{"compound": "GaS monolayer on a polar CuBiP2S6 monolayer", "system": "√3×√3 on 1×1 cells, rotated by 30°, the polar layer strained to fit, the polar layer's dipole towards GaS, which lies on its side with the Cu", "method": "rev-vdW-DF2", "remark": "not checked against measurements", "d_int (distance between the layers' facing atomic planes) [Å]": 3.120, "ΔV (vacuum above minus vacuum below) [V]": 0.302}